r2SCAN+rVV10 with HSE06 band edges run on Ti5Te4(110) on a c-BN(110) substrate (remark: this method failed a lab check: a barrier's change between two metals on one substrate) finished: electron barrier = 2.32 eV, hole barrier = 3.47 eV
r2SCAN with HSE06 band edges run on NiAs2/H-terminated diamond(110) interface (remark: this method failed its lab check) finished: electron barrier = 4.91 eV, hole barrier = 0.39 eV
r2SCAN+rVV10 with HSE06 band edges run on CrSb(0001) on an AgGaTe2(110) substrate (remark: this method failed a lab check: a barrier's change between two metals on one substrate) finished: electron barrier = 0.60 eV, hole barrier = 0.45 eV
r2SCAN with hybrid band edges run on amorphous Al0.8Si0.2O1.6 on 4H-SiC (remark: a learned potential made the glass; this method failed a lab check: barrier for electrons) finished: electron barrier = 1.298 eV
r2SCAN with HSE06 band edges run on Pd3Sn on AlGaSb2(001) (remark: this method failed its lab check) finished: electron barrier = 0.57 eV, hole barrier = 0.28 eV
r2SCAN+rVV10 with HSE06 band edges run on Cu(001)/Si3N4(0001) (β-silicon nitride type) finished: electron barrier = 3.66 eV
r2SCAN+rVV10 with HSE06 band edges run on C2/c Cu6Sn5(001) on I-42d ZnSiAs2(100) (remark: this method failed a lab check: a barrier's change between two metals on one substrate) finished: electron barrier = 1.18 eV, hole barrier = 0.51 eV
r2SCAN+rVV10 with HSE06 band edges run on Pd7Se2(001) on a monoclinic Al2O3(100) substrate (remark: this method failed a lab check: a barrier's change between two metals on one substrate) finished: electron barrier = 2.91 eV, hole barrier = 3.73 eV